DFT results

formula  symmetry  case  method  remark  result
orthorhombic Mg3Cd3Zn2O8  Pmm2  -3% (001) biaxial strain  r2SCAN  -  orientationally averaged effective hole mass (harmonic average) 1.777 m_0; strain energy 18.34 meV per atom; mean in-plane stress σ_∥ (positive = tensile) -9.016 GPa
double perovskite Cs2NaBiF6  -  -  r2SCAN  -  orientationally averaged effective hole mass (harmonic average) 5.712 m_0
Cd3SeTe2  Cm  +0.5% uniaxial strain along [001]  PBEsol  doubtful: the differences between the cells may be largely numerical noise or rounding  orientationally averaged effective hole mass (harmonic average) 0.123 m_0
orthorhombic SiCO4  C2221  -  PBE+D3  -  orientationally averaged effective hole mass (harmonic average) 1.943 m_0